According to HSE, ordered Mg0.2Cd0.8Te(01-120) (space group R3m) (MgCd4Te5-terminated, with MgCd4Te5 beneath, from the bulk band edges) has an electron affinity (EA) of 4.0 eV.
Measurements on TiO2 (rutile, P42/mnm) find a mean surface energy of 2.2 J/m² (surface enthalpy). At the r²SCAN level, ramsdellite titanium(IV) oxide(100) (space group Pnma) (O-terminated, with Ti beneath) shows a surface energy γ of 0.7 J m⁻².
According to r2SCAN+rVV10, CeNdO2Br2 (space group P4mm) has an average volume per atom of 20 Å³ per atom.
At the r²SCAN level, a Schottky pair in CsF (rock-salt) shows a formation energy for well-separated, fully charged defects of 1.73 eV.
According to r²SCAN, YbMo2Al4(100) (space group I4/mmm) (terminated by 2 Al, with YbMo2 beneath) has a mean in-plane tensile surface stress of 3.3 N/m.
At the r2SCAN+rVV10 with HSE06 band edges level, a Sn(Bi) center in Bi(HSeO3)(SeO3) (space group Cc) shows a (−/+) transition level above the valence band of 2.52 eV and a (−/+) transition level below the conduction band of 2.36 eV.
At the r2SCAN+rVV10 level, BaTe2F10(100) (space group C2/c) (F-terminated, with F and Te beneath, from the bulk band edges) shows an electron affinity (EA) of 2.1 eV.
According to r2SCAN+rVV10 with HSE06 band edges, a v(Se) center in ordered CdSe0.25S0.75 (space group Pmn2_1) (at the chemical potential limit most favorable to the defect) (remark: further charges may be stable) has a charge-state +2 formation energy (EF at the VB maximum) of -0.78 eV, a charge-state +1 formation energy (EF at the VB maximum) of 0.79 eV and a charge-state 0 formation energy (EF at the VB maximum) of 1.43 eV.